Crystal	System	Method	Remark	Infrared intensity (per cell, field normal to the surface) [km/mol]
Q³ α-cristobalite SiO$_2$(101) surface (4.9 SiOH nm⁻²)	band of the bend of OH bonded to La and Si (mixed with the antisymmetric Si-O stretch of O bonded to La and two Si; the highest in wavenumber of 3 such; one mode per cell) at the reacting site after the step La-O-H* + HfCl4 → La-O-HfCl3* + HCl (earlier: LaCp3 binds at O-H and loses Cp as CpH, then H2O replaces the grafted group's Cp with OH, releasing CpH (twice)), A$_{cell}$ = 1.6 nm²	rev-vdW-DF2	not checked against measurements; the product may have lower forms	100